HSE06@PBE run on niobium(IV) oxide (NbO2) [I41/a] finished: theoretical direct gap E_g,dir = 1.381 eV
HSE06@PBE run on lithium bromide (LiBr) [I4/mmm], lattice fixed to that of LiCl finished: theoretical direct gap E_g,dir = 6.233 eV [experimental value: unstrained LiBr (NaCl structure, Fm-3m): band gap 7.6 eV]
HSEsol run on ordered KCl0.5Br0.5 [P4mm] finished: theoretical direct gap E_g,dir = 5.306 eV
HSE06@PBE run on Pb2ZrSnO6 [Fm-3m] finished: theoretical direct gap E_g,dir = 3.675 eV
r2SCAN0 run on Ga4P2AsSb [Pmm2], +1% biaxial strain in the (100) plane finished: theoretical direct gap E_g,dir = 1.785 eV
r2SCAN run on zirconium(IV) silicate (ZrSiO4) [P-4m2], lattice fixed to that of ZrTiO4 finished: theoretical direct gap E_g,dir = 1.666 eV
PBE run on In3P2As [Imm2], uniaxially strained by +3% along [100] (remark: doubtful: the gap is so narrow that the bands may be crossed or inverted) finished: theoretical direct gap E_g,dir = 0.070 eV
HSE06 run on Tl3As5O9 [P31m] finished: theoretical direct gap E_g,dir = 4.230 eV